First-principles data

Q: What does r²SCAN on HSE06 geometries give for an Al(Si)-Zn(Si) pair in elemental silicon (charge 0, spin 1/2, about Cs symmetry, nucleus: Si with 4 Si at 2.35 to 2.36 Å, 3.8 Å from the atom with the most spin, mean of 2 alike) (remark: the cell is far too small for this state)?
A: The local spin population from Voronoi analysis is 0.021 electrons.